(112)-oriented NaBaHgSb surface [P4/nmm, no. 129] by r²SCAN -> specific surface energy 0.43 J/m^2
Ag2ZnSn [P4/mmm, no. 123] by HSE -> calculated bandgap energy 0.00 eV
LiHg2Ni4AlO8 [P2/m] by r²SCAN+U -> magnetic moment per atom 0.00 μ_B/atom
Hf2Si3Bi2 [Pm, no. 6] by r²SCAN+rVV10 -> magnetic moment per atom 0.00 μ_B/atom
TiFe3Co4 [P4/mmm], double counting: fixed, bands: r2scan, kelvin: 600 by r²SCAN+DMFT at 600 K with a fixed double counting -> smaller of the magnetic-ion shares of the valence and conduction band edge states in DMFT, taken as 0 when no gap exists or a wide band sets it 0.00 %, mean long-time local moment on iron in dynamical mean-field theory 2.38 μ_B
MoMn4Fe3 [R-3m, no. 166] by r²SCAN -> density ρ 7.43 g cm⁻³, decomposition energy ΔE_d (compound minus competing phases) 178 meV/atom, cohesive energy E_c 3.89 eV atom⁻¹, DOS at E_F 0.55 per eV per atom
Ca7La2TbYO9 [Cmmm] by r²SCAN0 -> formation energy per atom -2.85 eV atom⁻¹
LaFeSiH [P4/nmm, no. 129] by GGA-PBEsol -> formation energy per atom -0.65 eV atom⁻¹